Calculated properties

CuPt-ordered Ga$_{0.5}$Al$_{0.5}$As(11$\bar{2}$0) surface, 10.2 Å film
functional: HSEsol
ionization potential: 5.61 eV

KOSY (#25), point defect $\mathrm{V_{O}}^{×}$, 32-atom cell, from the pure elements
functional: vdW-DF-cx
remark: doubtful: it includes the strain energy of another functional's geometry
defect formation enthalpy ΔH$_f$: 6.45 eV

face-centered cubic Ag(001) surface, 6.2 Å film
functional: PBE
remark: doubtful: it includes the strain energy of another functional's geometry
E$_{surf}$: 0.80 J/m^2
observed: Ag (Fm-3m): mean surface energy 1.14 J/m² (crystal-vapor)

Cd4TeSe3 (P-43m)
functional: PBE
maximum zone-centre phonon frequency ω$_{max}$ of the modelled cell: 164.2 cm⁻¹
mixing energy relative to CdTe and CdSe in the F$\bar{4}$3m structure: 10.39 meV atom⁻¹

AlAsInP(11$\bar{2}$0) surface (#160), 12.2 Å film
functional: PBEsol
electron affinity: 4.17 eV

Hf8Al3Ge (P422), Ga substituting for Al (site 2 of 3), 1 in 6
functional: SevenNet-0 (machine-learned potential)
substitution energy E$_{sub}$: -0.29 eV

Ru$_3$TaTi$_2$ (#65)
functional: PBEsol
atomic volume: 14.6 Å3/atom

CsF$_6$GeRb(110) surface (#216), 6.4 Å film
functional: LDA
remark: doubtful: it includes the strain energy of another functional's geometry
E$_{surf}$: 0.18 J/m^2